Simulation summary

crystal & case & functional & quadrupole coupling eQVzz/h of ¹⁴N [MHz] & net spin on the atom (in its Voronoi cell) [electrons] \\
\hline
AlN & B$_{Al}$–Y$_{Al}$ complex, charge -1, spin 1/2, about Cs symmetry, nucleus: N with 4 Al at 1.85 to 1.89 Å, 2.98 Å from the atom with the most spin & r²SCAN on HSE06 geometries & -0.27 & 0.049 \\